{"compound": "low-density amorphous InGaZnO₄ (5.24 g/cm³)", "system": "In atom (bonded to 5 O; 2.95 Å from the defect) at interstitial H (charge +1; as a hydroxyl; nearest metals Zn at 2.4 Å, In at 2.6 Å, Zn at 2.6 Å, Zn at 2.8 Å and In at 2.9 Å)", "method": "HSE06 on r2SCAN geometries", "remark": "such values missed their lab check, which had only other elements; a learned potential made the glass", "¹¹⁵In nuclear quadrupole coupling constant (C_Q) [MHz]": 130}
{"compound": "monoclinic HfO2", "space_group": "P21/c", "system": "Li on Hf's site, charge -3, atom: Hf with 7 O at 1.97 to 2.33 Å, 3.0 Å from the defect", "method": "r2SCAN", "ground-state Bader charge of Hf [e]": 2.62, "change in Hf Bader charge relative to the perfect crystal [e]": -0.03}
{"compound": "clean (110) surface of molybdenum", "system": "reaction MoO2Cl2 → MoO2Cl* + Cl* at a full inhibitor layer of methanesulfonic acid (bound by MeSO3H → CH3SO3* + ½ H2; 5.9 per nm²), 1.54 nm² slab cell, gas phase at 10 Pa", "method": "transition-state theory on rev-vdW-DF2//r2SCAN+rVV10", "remark": "not checked against measurements; from a constrained structure, not a true saddle; includes a rearrangement of the surface; the inhibitors move aside, over an unknown barrier; the product can fall back, so it assumes a further step that takes 1 s; the top may be a constrained point on the way into the layer; with estimated vibrations", "log10 of the net rate per site in s⁻¹ at 250 °C, ignoring competing reactions": -17.6, "log10 of the net rate per site in s⁻¹ at 400 °C, ignoring competing reactions": -16.9, "log10 of the net rate per site in s⁻¹ at 550 °C, ignoring competing reactions": -16.4}
{"compound": "BN", "space_group": "P63mc", "system": "prismatic stacking fault on (11-20), with a shift of 1/2[1-101]", "method": "LDA on r2SCAN geometries", "remark": "not checked against measurements", "fault energy per unit area [mJ/m²]": 2434}
{"compound": "zinc-blende gallium phosphide", "space_group": "No. 216", "system": "phosphorus interstitial (Pᵢ), most stable configuration of each charge state", "method": "DD-r2SCAN", "remark": "not checked against measurements", "P_min (q = 0), lowest principal value of the elastic dipole tensor Pij (P > 0 for expansion) [eV]": 5.5, "intermediate eigenvalue of the elastic dipole tensor in charge state 0 (positive for lattice expansion) [eV]": 9.5, "elastic dipole tensor, max. principal value (q = 0, > 0 for expansion) [eV]": 22.6}
{"compound": "gas-phase reaction AsEt2 → AsEt + Et", "method": "PBE0-D3(BJ)", "initial-state As-C bond length for the ligand that is lost [angstrom]": 1.972, "total Wiberg-Mayer bond index to the leaving ligand": 0.98, "relaxed force constant of the breaking bond [N/m]": 232, "net Bader charge on the leaving group in the reactant [e]": -0.27, "electronic dissociation energy to unrelaxed fragments [kJ/mol]": 280}
{"compound": "F-covered Al(111) (8.2 F atoms per nm² on the terrace)", "system": "etch step *AlF2 + *F → AlF3(g) (the Al is an adatom, and takes F from the terrace), periodic surface cell, 1.10 nm² in area", "method": "rev-vdW-DF2//r2SCAN+rVV10", "remark": "not checked against measurements; another form of the site takes a further ligand with no barrier; other bonds change too; the saddle may be that of another motion", "activation barrier relative to the initial state [eV]": 0.16, "maximum energy climb along the path through desorption, from any state to a later one [eV]": 1.85}
{"compound": "aqueous-phase reaction between H₂O₂ and SiH(OH)₂(GeH₃) forming H₂O and Si(OH)₃(GeH₃)", "system": "solutes in molecular (undissociated) form, 1 M in pure water, implicit solvation only", "method": "PBE0-D3(BJ)/SMD//B3LYP-D4", "remark": "checked against only a few measurements", "ΔrG(25 °C) [kJ/mol]": -441.3}